Simulation summary

hexagonal SrNiCu₄ in No. 187 was studied in r²SCAN, where its ΔE_f equals -0.05 eV per atom.
triclinic PbNb₂O₂F₈ in No. 2 was studied in r²SCAN+rVV10, where its ΔE_f equals -3.13 eV per atom.